Relaxed structures from a DFT study of Ta at the Σ7 (111) twist grain boundary in fcc Cu

They can include metastable forms and reference structures, such as a clean host or a free molecule. Learned potentials proposed many of the starting structures, and made any amorphous part.

A periodic cell (Cu272Ta), relaxed in r2SCAN with the first 42 atoms held:
273
Lattice="10.0342 5.7932 0 -10.0342 5.7932 0 0.9193 1.8469 27.0566" pbc="T T T"
Cu -2.649 2.04 0.041
Cu -4.966 2.892 0.038
Cu 1.723 2.892 0.038
Cu -0.711 3.716 0.015
Cu 5.978 3.716 0.015
Cu -7.898 6.226 0.034
Cu -1.209 6.226 0.034
Cu 5.481 6.226 0.034
Cu -5.994 7.833 0.041
Cu 0.696 7.833 0.041
Cu -1.621 8.685 0.038
Cu 2.634 9.509 0.015
Cu -0.296 1.278 0.087
Cu -3.052 4.601 0.088
Cu 3.637 4.601 0.088
Cu -5.489 5.315 0.107
Cu 1.201 5.315 0.107
Cu 7.89 5.315 0.107
Cu -3.64 7.071 0.087
Cu 3.049 7.071 0.087
Cu 0.293 10.394 0.088
Cu 1.228 2.668 24.914
Cu -2.705 5.989 24.91
Cu 3.984 5.988 24.91
Cu -4.551 7.746 24.891
Cu 2.138 7.746 24.891
Cu 8.828 7.746 24.891
Cu -2.117 8.461 24.914
Cu 4.572 8.461 24.914
Cu 0.64 11.782 24.91
Cu 3.565 3.552 24.982
Cu -0.69 4.374 24.962
Cu -5.063 5.232 24.956
Cu 1.626 5.232 24.956
Cu -6.964 6.836 24.963
Cu -0.274 6.836 24.963
Cu 6.415 6.836 24.963
Cu 0.22 9.345 24.982
Cu 6.91 9.345 24.982
Cu -4.034 10.167 24.962
Cu 2.655 10.167 24.962
Cu -1.718 11.024 24.956
Cu 2.633 1.782 2.118
Cu 0.249 2.632 2.105
Cu -2.138 3.432 2.106
Cu 4.552 3.431 2.107
Cu -4.519 4.263 2.129
Cu 2.168 4.258 2.128
Cu -6.94 5.094 2.11
Cu -0.246 5.096 2.109
Cu 6.442 5.093 2.116
Cu -9.317 5.939 2.128
Cu -2.624 5.943 2.128
Cu 4.066 5.938 2.128
Cu -5.02 6.748 2.13
Cu 1.67 6.747 2.131
Cu 8.357 6.748 2.132
Cu -0.71 7.578 2.118
Cu 5.979 7.576 2.117
Cu -3.093 8.424 2.112
Cu 3.597 8.421 2.106
Cu 1.207 9.225 2.105
Cu -1.177 10.055 2.135
Cu 1.193 1.515 4.168
Cu -1.188 2.335 4.179
Cu -3.572 3.157 4.176
Cu 3.117 3.154 4.181
Cu -5.966 3.991 4.169
Cu 0.723 3.991 4.18
Cu -1.661 4.818 4.164
Cu 5.021 4.81 4.18
Cu -4.053 5.645 4.181
Cu 2.635 5.633 4.174
Cu 9.321 5.643 4.19
Cu -6.449 6.469 4.176
Cu 0.245 6.469 4.182
Cu 6.931 6.467 4.185
Cu -2.141 7.306 4.183
Cu 4.547 7.301 4.176
Cu -4.529 8.126 4.179
Cu 2.16 8.126 4.173
Cu -0.226 8.95 4.184
Cu -2.621 9.784 4.188
Cu 1.674 10.607 4.173
Cu -0.24 1.229 6.243
Cu 1.675 2.878 6.24
Cu -0.711 3.712 6.239
Cu -3.082 4.538 6.216
Cu 3.589 4.524 6.243
Cu -5.486 5.365 6.227
Cu 1.204 5.36 6.244
Cu -7.893 6.204 6.214
Cu -1.183 6.195 6.24
Cu 5.497 6.186 6.245
Cu -3.574 7.018 6.245
Cu 3.107 6.999 6.217
Cu -5.965 7.838 6.245
Cu 0.728 7.846 6.247
Cu 7.408 7.845 6.247
Cu 5.024 8.67 6.226
Cu -4.056 9.496 6.249
Cu 2.63 9.501 6.226
Cu 0.244 10.329 6.247
Cu 7.886 5.363 6.253
Cu -1.663 8.676 6.25
Cu 0.237 2.606 8.304
Cu -2.135 3.427 8.304
Cu 4.541 3.415 8.313
Cu 2.153 4.245 8.306
Cu -4.503 4.258 8.26
Cu -6.944 5.106 8.258
Cu -0.226 5.085 8.304
Cu 6.455 5.081 8.312
Cu -2.607 5.914 8.295
Cu 4.063 5.89 8.297
Cu -5.01 6.732 8.313
Cu 1.677 6.727 8.307
Cu 8.363 6.741 8.315
Cu -7.409 7.571 8.301
Cu -0.704 7.566 8.31
Cu 5.974 7.564 8.314
Cu -3.103 8.393 8.312
Cu 3.577 8.361 8.26
Cu 1.202 9.219 8.316
Cu -1.189 10.044 8.315
Cu 0.709 11.712 8.297
Cu 1.191 1.507 10.359
Cu -1.171 2.315 10.389
Cu -3.536 3.1 10.388
Cu 3.099 3.159 10.385
Cu 0.72 3.976 10.377
Cu -1.654 4.794 10.362
Cu 5.033 4.773 10.365
Cu -4.001 5.642 10.365
Cu 2.624 5.611 10.366
Cu 0.237 6.44 10.38
Cu 6.944 6.449 10.386
Cu -6.43 6.52 10.379
Cu 4.529 7.227 10.366
Cu -2.135 7.309 10.362
Cu -4.532 8.119 10.393
Cu 2.099 8.089 10.396
Cu -0.245 8.932 10.391
Cu -2.624 9.769 10.384
Ta 4.066 9.769 10.387
Cu 1.634 10.628 10.365
Cu -0.737 11.417 10.369
Cu -3.046 4.48 12.418
Cu 3.648 4.484 12.416
Cu -7.875 6.232 12.387
Cu -1.194 6.232 12.39
Cu 5.511 6.217 12.394
Cu 3.066 6.947 12.419
Cu 9.758 6.948 12.412
Cu -3.618 6.961 12.416
Cu 0.289 10.272 12.424
Cu 1.63 2.867 12.464
Cu -0.69 3.715 12.46
Cu 1.216 5.331 12.47
Cu 7.912 5.327 12.476
Cu -5.46 5.353 12.531
Cu -5.968 7.846 12.498
Cu 0.708 7.836 12.498
Cu 7.412 7.833 12.497
Cu 4.983 8.632 12.529
Cu -1.721 8.659 12.469
Cu -4.031 9.511 12.466
Cu 2.631 9.504 12.527
Cu 0.275 1.644 14.646
Cu 2.633 2.401 14.609
Cu -1.74 3.255 14.6
Cu 0.691 4.078 14.575
Cu 3.029 4.971 14.637
Cu -5.501 6.605 14.639
Cu 1.182 6.583 14.602
Cu 7.88 6.582 14.602
Cu -0.719 8.187 14.612
Cu 1.581 9.043 14.647
Cu -5.09 9.061 14.601
Cu -2.655 9.873 14.585
Cu 4.038 9.872 14.609
Cu -0.31 10.754 14.647
Cu -3.659 4.964 14.65
Cu -1.235 5.677 14.669
Cu 5.46 5.692 14.678
Cu -3.084 7.439 14.653
Cu 3.611 7.442 14.662
Cu 5.993 8.184 14.657
Cu 2.117 11.472 14.675
Cu -0.266 2.998 16.673
Cu 2.121 3.808 16.668
Cu -2.187 4.63 16.701
Cu 4.502 4.636 16.698
Cu -6.461 5.467 16.692
Cu 0.227 5.463 16.677
Cu 6.92 5.467 16.685
Cu -4.081 6.308 16.703
Cu 2.605 6.308 16.696
Cu 9.3 6.309 16.691
Cu -8.375 7.121 16.7
Cu -1.691 7.117 16.697
Cu 5 7.12 16.712
Cu 0.686 7.939 16.704
Cu 7.396 7.946 16.703
Cu -5.998 7.958 16.699
Cu -3.616 8.794 16.679
Cu 3.075 8.793 16.692
Cu -1.224 9.597 16.676
Cu 5.467 9.599 16.688
Cu 1.158 10.429 16.711
Cu 1.172 2.716 18.745
Cu -0.737 4.367 18.749
Cu 1.652 5.194 18.746
Cu -2.175 8.507 18.748
Cu -3.131 3.536 18.759
Cu 3.557 3.541 18.757
Cu 5.952 4.369 18.751
Cu -5.035 5.195 18.756
Cu -2.649 6.02 18.757
Cu 4.038 6.021 18.757
Cu -6.948 6.848 18.758
Cu -0.263 6.843 18.758
Cu 6.432 6.848 18.758
Cu -4.562 7.682 18.752
Cu 2.128 7.68 18.755
Cu 8.824 7.68 18.754
Cu 4.515 8.507 18.757
Cu 0.213 9.328 18.758
Cu 2.606 10.162 18.759
Cu -1.689 10.988 18.75
Cu 0.695 11.817 18.757
Cu -1.695 3.262 20.816
Cu 0.698 4.096 20.813
Cu -3.603 4.919 20.822
Cu 3.083 4.921 20.82
Cu -1.219 5.74 20.819
Cu 5.471 5.743 20.816
Cu -5.52 6.578 20.816
Cu 1.168 6.577 20.813
Cu 7.858 6.578 20.814
Cu -3.13 7.403 20.809
Cu 3.56 7.402 20.812
Cu 10.252 7.404 20.81
Cu -7.434 8.232 20.817
Cu -0.745 8.231 20.818
Cu 5.946 8.231 20.822
Cu -5.041 9.056 20.816
Cu 1.648 9.055 20.82
Cu -2.647 9.889 20.815
Cu 4.043 9.89 20.817
Cu -0.259 10.712 20.82
Cu 2.126 11.537 20.819
Cu -0.247 2.998 22.864
Cu 2.135 3.828 22.891
Cu -2.164 4.63 22.89
Cu 4.525 4.632 22.886
Cu 0.217 5.477 22.879
Cu 6.906 5.478 22.88
Cu -4.092 6.307 22.868
Cu 2.597 6.307 22.867
Cu -8.385 7.115 22.871
Cu -1.697 7.115 22.869
Cu 4.993 7.115 22.871
Cu -6.01 7.959 22.884
Cu 0.679 7.959 22.884
Cu 7.37 7.959 22.884
Cu -3.592 8.792 22.865
Cu 3.098 8.791 22.865
Cu -1.209 9.621 22.891
Cu 5.48 9.623 22.892
Cu 1.181 10.424 22.89
Cu 3.561 11.271 22.88
Cu -0.747 12.1 22.865

A periodic cell (Cu272Ta), relaxed in r2SCAN with the first 42 atoms held:
273
Lattice="10.0342 5.7932 0 -10.0342 5.7932 0 0.9193 1.8469 27.0566" pbc="T T T"
Cu -2.649 2.04 0.041
Cu -4.966 2.892 0.038
Cu 1.723 2.892 0.038
Cu -0.711 3.716 0.015
Cu 5.978 3.716 0.015
Cu -7.898 6.226 0.034
Cu -1.209 6.226 0.034
Cu 5.481 6.226 0.034
Cu -5.994 7.833 0.041
Cu 0.696 7.833 0.041
Cu -1.621 8.685 0.038
Cu 2.634 9.509 0.015
Cu -0.296 1.278 0.087
Cu -3.052 4.601 0.088
Cu 3.637 4.601 0.088
Cu -5.489 5.315 0.107
Cu 1.201 5.315 0.107
Cu 7.89 5.315 0.107
Cu -3.64 7.071 0.087
Cu 3.049 7.071 0.087
Cu 0.293 10.394 0.088
Cu 1.228 2.668 24.914
Cu -2.705 5.989 24.91
Cu 3.984 5.988 24.91
Cu -4.551 7.746 24.891
Cu 2.138 7.746 24.891
Cu 8.828 7.746 24.891
Cu -2.117 8.461 24.914
Cu 4.572 8.461 24.914
Cu 0.64 11.782 24.91
Cu 3.565 3.552 24.982
Cu -0.69 4.374 24.962
Cu -5.063 5.232 24.956
Cu 1.626 5.232 24.956
Cu -6.964 6.836 24.963
Cu -0.274 6.836 24.963
Cu 6.415 6.836 24.963
Cu 0.22 9.345 24.982
Cu 6.91 9.345 24.982
Cu -4.034 10.167 24.962
Cu 2.655 10.167 24.962
Cu -1.718 11.024 24.956
Cu 2.633 1.781 2.118
Cu 0.251 2.623 2.105
Cu -2.134 3.431 2.102
Cu 4.553 3.429 2.109
Cu -4.52 4.263 2.132
Cu 2.17 4.259 2.133
Cu -6.939 5.093 2.113
Cu -0.249 5.093 2.113
Cu 6.439 5.092 2.114
Cu -9.315 5.936 2.129
Cu -2.625 5.938 2.129
Cu 4.064 5.938 2.128
Cu -5.021 6.747 2.133
Cu 1.669 6.745 2.13
Cu 8.355 6.748 2.127
Cu -0.712 7.574 2.117
Cu 5.977 7.575 2.118
Cu -3.095 8.419 2.112
Cu 3.597 8.421 2.107
Cu 1.206 9.223 2.104
Cu -1.178 10.053 2.132
Cu 1.2 1.504 4.181
Cu -1.186 2.33 4.178
Cu -3.567 3.157 4.17
Cu 3.117 3.15 4.185
Cu -5.966 3.988 4.176
Cu 0.722 3.978 4.169
Cu -1.668 4.811 4.177
Cu 5.018 4.809 4.18
Cu -4.054 5.642 4.19
Cu 2.634 5.637 4.185
Cu 9.316 5.643 4.176
Cu -6.447 6.464 4.184
Cu 0.242 6.464 4.179
Cu 6.928 6.465 4.183
Cu -2.144 7.3 4.182
Cu 4.544 7.3 4.178
Cu -4.531 8.123 4.185
Cu 2.159 8.123 4.171
Cu -0.23 8.946 4.178
Cu -2.626 9.78 4.183
Cu 1.674 10.604 4.173
Cu -0.237 1.218 6.238
Cu 1.677 2.866 6.244
Cu -0.712 3.7 6.238
Cu -3.097 4.532 6.242
Cu 3.583 4.524 6.249
Cu 1.194 5.339 6.225
Cu -5.487 5.355 6.249
Cu 7.882 5.358 6.246
Cu -7.88 6.179 6.242
Cu -1.188 6.186 6.243
Cu 5.492 6.184 6.244
Cu -3.576 7.017 6.249
Cu 3.11 7.01 6.233
Cu 0.721 7.838 6.234
Cu 7.411 7.841 6.24
Cu -1.668 8.67 6.246
Cu 5.037 8.671 6.221
Cu -4.064 9.496 6.249
Cu 2.634 9.497 6.23
Cu 0.231 10.332 6.222
Cu -5.966 7.833 6.251
Cu 0.235 2.591 8.302
Cu -2.146 3.417 8.304
Cu 4.535 3.414 8.316
Cu -4.523 4.246 8.304
Cu 2.15 4.227 8.309
Cu -6.922 5.071 8.31
Cu -0.238 5.065 8.3
Cu 6.449 5.077 8.311
Cu -2.62 5.905 8.303
Cu 4.059 5.9 8.309
Cu -5.009 6.727 8.316
Cu 1.67 6.702 8.28
Cu 8.365 6.733 8.304
Cu -7.404 7.546 8.312
Cu -0.712 7.555 8.311
Cu 5.988 7.555 8.299
Cu -3.108 8.39 8.312
Cu 3.61 8.392 8.274
Cu 1.177 9.23 8.276
Cu -1.203 10.042 8.305
Cu 0.712 11.703 8.293
Cu 1.176 1.517 10.359
Cu -1.202 2.315 10.383
Cu -3.586 3.11 10.381
Cu 3.103 3.092 10.39
Cu 0.705 3.967 10.373
Cu -1.689 4.772 10.36
Cu 5.02 4.779 10.37
Cu 2.63 5.547 10.385
Cu -4.035 5.622 10.369
Cu -6.422 6.448 10.386
Cu 0.2 6.42 10.381
Cu 6.973 6.436 10.376
Cu 4.584 7.242 10.361
Cu -2.168 7.289 10.366
Cu -4.544 8.107 10.393
Ta 2.155 8.109 10.428
Cu -0.296 8.94 10.388
Cu -2.652 9.768 10.382
Cu 4.114 9.79 10.383
Cu 1.685 10.653 10.36
Cu -0.708 11.405 10.359
Cu 3.654 4.438 12.433
Cu -3.064 4.454 12.417
Cu -1.222 6.208 12.39
Cu 5.524 6.199 12.389
Cu -7.886 6.251 12.396
Cu -3.632 6.933 12.422
Cu 9.751 6.939 12.411
Cu 0.3 10.257 12.406
Cu 1.619 2.868 12.46
Cu -0.697 3.707 12.453
Cu -5.468 5.327 12.48
Cu 1.201 5.325 12.474
Cu 7.917 5.314 12.466
Cu 3.095 6.869 12.497
Cu -5.969 7.824 12.489
Cu 0.68 7.814 12.549
Cu 7.401 7.825 12.48
Cu -1.73 8.64 12.482
Cu 4.945 8.633 12.463
Cu -4.026 9.487 12.464
Cu 2.656 9.556 12.531
Cu 0.274 1.65 14.642
Cu 2.635 2.413 14.602
Cu -1.74 3.266 14.592
Cu 0.693 4.082 14.575
Cu -3.644 4.978 14.641
Cu 3.037 4.981 14.649
Cu -5.5 6.593 14.599
Cu 1.188 6.584 14.627
Cu 7.876 6.591 14.591
Cu -3.074 7.454 14.648
Cu -0.723 8.208 14.643
Cu 5.984 8.209 14.604
Cu -5.089 9.066 14.599
Cu 1.597 9.053 14.631
Cu -2.656 9.888 14.582
Cu 4.055 9.89 14.608
Cu -0.311 10.768 14.633
Cu -1.216 5.697 14.678
Cu 5.451 5.706 14.679
Cu 3.612 7.473 14.693
Cu 2.125 11.48 14.677
Cu -0.266 3.006 16.67
Cu 2.125 3.813 16.672
Cu -2.183 4.639 16.697
Cu 4.507 4.642 16.706
Cu -6.457 5.479 16.69
Cu 0.233 5.468 16.69
Cu 6.921 5.476 16.679
Cu -4.079 6.317 16.69
Cu 2.613 6.318 16.706
Cu 9.3 6.318 16.688
Cu -8.375 7.132 16.695
Cu -1.691 7.125 16.71
Cu 5.01 7.133 16.71
Cu -5.994 7.958 16.68
Cu 0.695 7.953 16.702
Cu 7.39 7.955 16.681
Cu -3.611 8.804 16.673
Cu 3.076 8.811 16.701
Cu -1.222 9.612 16.68
Cu 5.474 9.606 16.679
Cu 1.156 10.439 16.703
Cu 1.172 2.722 18.746
Cu -0.737 4.373 18.75
Cu -5.033 5.201 18.748
Cu -4.559 7.69 18.745
Cu 8.822 7.689 18.746
Cu -2.173 8.514 18.747
Cu -1.688 10.997 18.748
Cu -3.128 3.541 18.753
Cu 3.56 3.542 18.752
Cu 5.957 4.376 18.752
Cu 1.658 5.201 18.75
Cu -2.65 6.025 18.759
Cu 4.044 6.029 18.761
Cu -6.947 6.858 18.752
Cu -0.257 6.851 18.758
Cu 6.436 6.855 18.754
Cu 2.131 7.688 18.761
Cu 4.518 8.515 18.755
Cu 0.215 9.336 18.758
Cu 2.606 10.173 18.758
Cu 0.697 11.824 18.754
Cu -1.695 3.267 20.816
Cu 0.699 4.101 20.812
Cu -3.604 4.921 20.819
Cu 3.087 4.923 20.819
Cu -1.217 5.746 20.817
Cu 5.475 5.748 20.818
Cu -5.519 6.583 20.81
Cu 1.17 6.581 20.817
Cu 7.861 6.583 20.811
Cu -3.128 7.408 20.807
Cu 3.563 7.408 20.814
Cu 10.251 7.408 20.808
Cu -7.432 8.236 20.816
Cu -0.743 8.235 20.818
Cu 5.948 8.235 20.818
Cu -5.039 9.061 20.815
Cu 1.65 9.061 20.821
Cu -2.643 9.893 20.813
Cu 4.044 9.894 20.815
Cu -0.258 10.717 20.818
Cu 2.129 11.543 20.818
Cu -0.246 3.001 22.864
Cu 2.136 3.831 22.89
Cu -2.164 4.633 22.888
Cu 4.526 4.634 22.889
Cu 0.217 5.479 22.88
Cu 6.908 5.479 22.878
Cu -4.091 6.309 22.864
Cu 2.599 6.308 22.867
Cu -8.386 7.118 22.869
Cu -1.696 7.117 22.87
Cu 4.995 7.117 22.871
Cu -6.009 7.962 22.883
Cu 0.68 7.962 22.884
Cu 7.37 7.961 22.884
Cu -3.59 8.794 22.864
Cu 3.099 8.794 22.867
Cu -1.208 9.624 22.891
Cu 5.48 9.623 22.891
Cu 1.181 10.428 22.888
Cu 3.562 11.273 22.88
Cu -0.746 12.102 22.865

A periodic cell (Cu272Ta), relaxed in r2SCAN with the first 42 atoms held:
273
Lattice="10.0342 5.7932 0 -10.0342 5.7932 0 0.9193 1.8469 27.0566" pbc="T T T"
Cu -2.649 2.04 0.041
Cu -4.966 2.892 0.038
Cu 1.723 2.892 0.038
Cu -0.711 3.716 0.015
Cu 5.978 3.716 0.015
Cu -7.898 6.226 0.034
Cu -1.209 6.226 0.034
Cu 5.481 6.226 0.034
Cu -5.994 7.833 0.041
Cu 0.696 7.833 0.041
Cu -1.621 8.685 0.038
Cu 2.634 9.509 0.015
Cu -0.296 1.278 0.087
Cu -3.052 4.601 0.088
Cu 3.637 4.601 0.088
Cu -5.489 5.315 0.107
Cu 1.201 5.315 0.107
Cu 7.89 5.315 0.107
Cu -3.64 7.071 0.087
Cu 3.049 7.071 0.087
Cu 0.293 10.394 0.088
Cu 1.228 2.668 24.914
Cu -2.705 5.989 24.91
Cu 3.984 5.988 24.91
Cu -4.551 7.746 24.891
Cu 2.138 7.746 24.891
Cu 8.828 7.746 24.891
Cu -2.117 8.461 24.914
Cu 4.572 8.461 24.914
Cu 0.64 11.782 24.91
Cu 3.565 3.552 24.982
Cu -0.69 4.374 24.962
Cu -5.063 5.232 24.956
Cu 1.626 5.232 24.956
Cu -6.964 6.836 24.963
Cu -0.274 6.836 24.963
Cu 6.415 6.836 24.963
Cu 0.22 9.345 24.982
Cu 6.91 9.345 24.982
Cu -4.034 10.167 24.962
Cu 2.655 10.167 24.962
Cu -1.718 11.024 24.956
Cu 2.635 1.782 2.118
Cu 0.252 2.627 2.11
Cu -2.137 3.43 2.106
Cu 4.553 3.43 2.107
Cu -4.519 4.261 2.134
Cu 2.17 4.261 2.133
Cu -6.938 5.093 2.112
Cu -0.249 5.092 2.114
Cu 6.441 5.092 2.113
Cu -9.314 5.938 2.128
Cu -2.624 5.937 2.128
Cu 4.064 5.938 2.128
Cu -5.02 6.746 2.131
Cu 1.67 6.745 2.132
Cu 8.359 6.746 2.13
Cu -0.71 7.574 2.116
Cu 5.979 7.575 2.118
Cu -3.092 8.421 2.109
Cu 3.597 8.421 2.109
Cu 1.208 9.223 2.105
Cu -1.175 10.054 2.133
Cu 1.202 1.506 4.178
Cu -1.185 2.329 4.178
Cu -3.571 3.153 4.182
Cu 3.118 3.153 4.181
Cu -5.965 3.987 4.179
Cu 0.724 3.987 4.18
Cu -1.669 4.808 4.176
Cu 5.02 4.81 4.176
Cu -4.053 5.64 4.187
Cu 2.635 5.639 4.189
Cu 9.325 5.641 4.185
Cu -6.445 6.464 4.182
Cu 0.243 6.463 4.181
Cu 6.932 6.464 4.18
Cu -2.143 7.298 4.177
Cu 4.546 7.3 4.179
Cu -4.528 8.122 4.177
Cu 2.16 8.123 4.176
Cu -0.226 8.945 4.179
Cu -2.621 9.78 4.179
Cu 1.677 10.603 4.175
Cu -0.231 1.221 6.241
Cu 1.68 2.873 6.241
Cu -0.711 3.701 6.24
Cu -3.1 4.527 6.243
Cu 3.589 4.527 6.244
Cu -5.486 5.356 6.244
Cu 1.201 5.356 6.247
Cu 7.891 5.358 6.241
Cu -7.877 6.184 6.238
Cu -1.19 6.181 6.237
Cu 5.5 6.185 6.238
Cu -3.576 7.013 6.242
Cu 3.111 7.015 6.24
Cu -5.963 7.839 6.241
Cu 0.725 7.837 6.24
Cu 7.413 7.837 6.243
Cu -1.666 8.666 6.236
Cu 5.024 8.668 6.241
Cu -4.056 9.496 6.239
Cu 2.634 9.497 6.239
Cu 0.245 10.321 6.236
Cu 0.241 2.595 8.303
Cu -2.147 3.416 8.306
Cu 4.542 3.417 8.305
Cu -4.533 4.241 8.307
Cu 2.155 4.24 8.308
Cu -6.917 5.076 8.301
Cu -0.232 5.073 8.302
Cu 6.458 5.079 8.297
Cu -2.623 5.899 8.3
Cu 4.063 5.905 8.294
Cu -5.007 6.729 8.306
Cu 1.682 6.73 8.308
Cu 8.372 6.731 8.304
Cu -7.397 7.555 8.301
Cu -0.713 7.55 8.296
Cu 5.978 7.557 8.304
Cu -3.104 8.388 8.298
Cu 3.586 8.39 8.303
Cu 1.197 9.21 8.298
Cu -1.189 10.035 8.293
Cu 0.724 11.694 8.292
Cu 1.192 1.488 10.344
Cu 5.026 4.798 10.342
Cu -2.16 7.278 10.35
Cu 1.693 10.584 10.342
Cu -0.705 11.397 10.344
Cu -1.193 2.317 10.379
Cu -3.583 3.125 10.381
Cu 3.107 3.12 10.378
Cu 0.721 3.966 10.372
Cu -1.658 4.792 10.357
Cu -4.053 5.603 10.362
Cu 2.637 5.604 10.361
Cu -6.428 6.447 10.372
Cu 0.261 6.444 10.362
Cu 6.951 6.455 10.363
Cu 4.535 7.282 10.355
Cu -4.54 8.105 10.371
Cu 2.155 8.11 10.373
Cu -0.241 8.907 10.353
Cu -2.623 9.764 10.351
Cu 4.071 9.762 10.372
Cu 1.627 2.853 12.448
Cu -3.035 4.478 12.413
Cu 3.649 4.467 12.407
Cu 7.911 5.331 12.428
Cu -7.885 6.212 12.371
Cu -1.179 6.231 12.375
Cu 5.514 6.218 12.372
Cu -3.622 6.94 12.411
Cu 3.079 6.934 12.404
Cu 9.762 6.933 12.394
Cu 0.738 7.823 12.447
Cu -1.722 8.66 12.417
Cu -4.044 9.495 12.408
Cu 2.666 9.494 12.45
Cu 0.304 10.244 12.361
Cu -0.684 3.704 12.45
Cu -5.468 5.323 12.463
Cu 1.222 5.322 12.454
Cu -5.972 7.824 12.468
Cu 7.411 7.837 12.475
Cu 4.977 8.652 12.455
Cu -0.71 8.147 14.523
Cu -2.689 9.901 14.501
Cu -0.281 10.842 14.547
Cu 0.279 1.692 14.621
Cu 2.644 2.427 14.589
Cu -1.749 3.258 14.586
Cu 0.695 4.096 14.561
Cu -3.659 4.976 14.632
Cu 3.027 4.983 14.621
Cu -5.491 6.602 14.586
Cu 1.193 6.588 14.573
Cu 7.861 6.591 14.58
Cu -3.075 7.461 14.648
Cu 3.595 7.469 14.638
Cu 5.971 8.208 14.601
Cu -5.096 9.074 14.566
Cu 1.577 9.081 14.582
Cu 4.031 9.889 14.571
Cu -1.236 5.668 14.654
Cu 5.431 5.713 14.661
Cu 2.142 11.515 14.663
Ta -1.218 9.607 16.62
Cu -0.267 3.041 16.661
Cu 2.119 3.818 16.657
Cu -2.196 4.612 16.692
Cu 4.493 4.636 16.685
Cu -6.432 5.489 16.677
Cu 0.24 5.478 16.664
Cu 6.862 5.503 16.671
Cu -4.078 6.312 16.69
Cu 2.629 6.302 16.681
Cu 9.295 6.375 16.665
Cu -8.385 7.145 16.683
Cu -1.687 7.064 16.692
Cu 4.975 7.153 16.693
Cu 0.746 7.93 16.666
Cu -6.022 7.951 16.67
Cu 7.372 7.956 16.68
Cu -3.67 8.779 16.666
Cu 3.079 8.815 16.672
Cu 5.464 9.611 16.669
Cu 1.213 10.473 16.689
Cu 1.164 2.724 18.736
Cu 3.555 3.541 18.743
Cu -0.74 4.385 18.741
Cu 5.951 4.376 18.742
Cu 1.655 5.204 18.738
Cu 4.043 6.027 18.75
Cu -6.958 6.854 18.745
Cu -0.26 6.859 18.743
Cu -4.575 7.68 18.748
Cu 2.14 7.685 18.746
Cu 8.813 7.702 18.743
Cu 4.517 8.515 18.748
Cu 0.688 11.823 18.744
Cu -3.136 3.547 18.754
Cu -5.04 5.199 18.75
Cu -2.659 6.019 18.759
Cu 6.424 6.866 18.754
Cu -2.195 8.493 18.775
Cu 0.239 9.332 18.779
Cu 2.615 10.17 18.753
Cu -1.699 11.022 18.772
Cu -1.696 3.274 20.812
Cu 0.698 4.106 20.803
Cu -3.608 4.925 20.82
Cu 3.086 4.921 20.81
Cu 5.474 5.746 20.812
Cu -1.218 5.753 20.812
Cu -5.529 6.582 20.811
Cu 1.171 6.585 20.807
Cu 7.854 6.599 20.829
Cu -3.141 7.396 20.828
Cu 3.563 7.405 20.807
Cu 10.246 7.411 20.801
Cu -7.439 8.236 20.809
Cu -0.744 8.236 20.825
Cu 5.947 8.238 20.818
Cu -5.043 9.059 20.81
Cu 1.662 9.058 20.834
Cu -2.649 9.895 20.818
Cu 4.041 9.892 20.813
Cu -0.261 10.72 20.824
Cu 2.121 11.541 20.811
Cu -0.247 3.004 22.86
Cu 2.135 3.831 22.885
Cu -2.165 4.636 22.885
Cu 4.524 4.634 22.884
Cu 0.217 5.48 22.876
Cu 6.906 5.481 22.879
Cu -4.099 6.305 22.875
Cu 2.598 6.307 22.862
Cu -8.387 7.119 22.867
Cu -1.697 7.118 22.871
Cu 4.993 7.117 22.868
Cu -6.013 7.962 22.881
Cu 0.68 7.961 22.884
Cu 7.368 7.969 22.891
Cu -3.593 8.795 22.865
Cu 3.104 8.792 22.873
Cu -1.21 9.625 22.894
Cu 5.48 9.624 22.888
Cu 1.18 10.427 22.889
Cu 3.559 11.272 22.877
Cu -0.747 12.104 22.866
